Computed values

When a Ga atom (bonded to 4 O; 3.82 Å from the defect) at an O vacancy (charge 0; the missing O was bonded to 3 Ga; nearest metals Ga at 1.4 Å, Ga at 1.6 Å, Ga at 2.3 Å, Zn at 3.2 Å and Ga at 3.3 Å) in a-Ga-Zn-O (cation ratio Ga:Zn = 2:1) is calculated with HSE06 on r2SCAN geometries (remark: such values missed their lab check; a learned potential made the glass), the ⁷¹Ga QCC (C_Q) is 24.8 MHz.